{"compound": "MgRh2Al", "space_group": "P4/mmm", "method": "r2SCAN meta-GGA", "imaginary dielectric function ε2 (interband only) at 3 eV": 9.7, "imaginary dielectric function ε2 (interband only) at 5 eV": 4.4}
{"compound": "Sc2Cr2C3", "space_group": "C2/m", "method": "r2SCAN meta-GGA", "imaginary dielectric function ε2 (interband only) at 0.5 eV": 50, "imaginary dielectric function ε2 (interband only) at 0.75 eV": 40, "imaginary dielectric function ε2 (interband only) at 1 eV": 29, "imaginary dielectric function ε2 (interband only) at 1.25 eV": 24, "imaginary dielectric function ε2 (interband only) at 1.5 eV": 18, "imaginary dielectric function ε2 (interband only) at 2 eV": 18}
{"compound": "Pd6CuAg2", "space_group": "Fmmm, orthorhombic", "method": "r2SCAN meta-GGA", "imaginary dielectric function ε2 (interband only) at 0.5 eV": 52, "imaginary dielectric function ε2 (interband only) at 0.75 eV": 48, "imaginary dielectric function ε2 (interband only) at 1 eV": 38, "imaginary dielectric function ε2 (interband only) at 1.25 eV": 27, "imaginary dielectric function ε2 (interband only) at 1.5 eV": 24, "imaginary dielectric function ε2 (interband only) at 2 eV": 16}
{"compound": "YMgRh", "space_group": "P-62m, hexagonal", "method": "r2SCAN meta-GGA", "imaginary dielectric function ε2 (interband only) at 3 eV": 13, "imaginary dielectric function ε2 (interband only) at 5 eV": 4.6}
{"compound": "MgIrSn", "space_group": "F-43m", "method": "r2SCAN meta-GGA", "imaginary dielectric function ε2 (interband only) at 3 eV": 8.9, "imaginary dielectric function ε2 (interband only) at 5 eV": 5.7}
{"compound": "Pd5Cu7", "space_group": "C2/m, monoclinic", "method": "r2SCAN meta-GGA", "imaginary dielectric function ε2 (interband only) at 3 eV": 10, "imaginary dielectric function ε2 (interband only) at 5 eV": 5.9}
{"compound": "Ca2PtZn2", "space_group": "C2/c", "method": "r2SCAN meta-GGA", "imaginary dielectric function ε2 (interband only) at 3 eV": 6.4, "imaginary dielectric function ε2 (interband only) at 5 eV": 5.0}
{"compound": "ScIrGa", "space_group": "Pnma, orthorhombic", "method": "r2SCAN meta-GGA", "imaginary dielectric function ε2 (interband only) at 3 eV": 19, "imaginary dielectric function ε2 (interband only) at 5 eV": 9.2}